First-principles data

LaYNiCu in F-43m, (110) surface, 9.8 Å film
functional: LDA
N(E) within ~0.2 eV of E_F: 0.908 states/eV per atom

Rh2Ge, (100) thin film, roughly 11 Å in thickness, outermost Rh sites occupied by Co
functional: r²SCAN
N(E) within ~0.2 eV of E_F: 0.662 states/eV per atom
DOS spin polarization near E_F: -8.31 %
largest atomic spin magnetic moment: 1.984 μB

Zn3Ni4Mn2 in C2/m
functional: r²SCAN
N(E) within ~0.2 eV of E_F: 0.459 states/eV per atom
DOS spin polarization near E_F: -13.63 %
largest atomic spin magnetic moment: 3.596 μB

AgAuZr2(100) surface in I4/mmm, thickness t = 8.5 Å
functional: r2SCAN+SOC
remark: doubtful
N(E) within ~0.2 eV of E_F: 1.223 states/eV per atom

TiScN(100) surface in Pnma, thickness t = 10.6 Å
functional: r2SCAN+D3(BJ)
remark: doubtful: the cells may differ in a second way, such as a distortion that only some of them made, so their differences needn't come from the stated change
N(E) within ~0.2 eV of E_F: 0.680 states/eV per atom

Zr6In2N in Fm-3m
functional: HSE
N(E) within ~0.2 eV of E_F: 0.971 states/eV per atom

BiSr3S4 in I4/mmm
functional: GGA-PBEsol
N(E) within ~0.2 eV of E_F: 0.155 states/eV per atom

Y2ScAg in P4/mmm, (110) surface, 4.9 Å film
functional: r²SCAN
N(E) within ~0.2 eV of E_F: 1.425 states/eV per atom